Computed values

At the GW (G₀W₀@PBE) level, Li$_{2}$BiNbO$_{6}$ (space group R-3, No. 148) shows a computed E$_{g}$^dir of 2.529 eV.
At the rVV10 level, Pt3S4Se2 (space group P-3m1) shows a volume of 20 A^3/atom.
At the SevenNet-0 (machine-learned potential) level, Fe2Co3Pt7Cu2 (space group P4mm) shows a minimum optical phonon frequency ω$_{min}$ at the Γ point (imaginary modes negative) of 23.83 cm⁻¹.
At the r2SCAN meta-GGA level, AuCu3-type YIn$_{3}$ (space group Pm-3m, No. 221) shows a ν$_{H}$ of 0.296, a polycrystalline longitudinal sound velocity of 3.662 km/s, a polycrystalline transverse sound velocity of 1.970 km/s and a Debye temperature from elastic constants of 225.2 K.
According to PET-OMAD-S (machine-learned potential), ordered SnSi$_{0.5}$Ge$_{1.5}$N$_{4}$ (space group Cm, No. 8) has a volume of 11 A^3/atom.
At the r2SCAN meta-GGA level, InAl$_{2}$N$_{3}$ (space group Cmc2$_{1}$, No. 36) (+1% biaxial strain parallel to (001)) shows a volume of 12 A^3/atom.
At the DFT (PBE) level, ScHf$_{4}$N$_{5}$ (space group I4/m, No. 87) shows a density of states N(E) averaged over approximately E$_{F}$ ± 0.2 eV of 0.268 states/eV per atom.
At the DFT (PBEsol) level, Na$_{3}$Li$_{3}$Cl$_{4}$I$_{2}$ (space group P2/m, No. 10) (ε$_{biax}$ = +3% in the (100) plane, all other strains zero) shows a computed E$_{g}$^dir of 2.791 eV.